Calculated properties

| Formula | Case | Theory | Mean distance from B to 3 As neighbours (for the defect's B, 64-site cell, one k-point) [Å] | Net spin moment [μB] |
|---|---|---|---|---|
| gallium arsenide (GaAs) | Te<sub>As</sub>–B<sub>Ga</sub> center, charge +1, C3v symmetry | r2SCAN meta-GGA | 2.150 | 0 |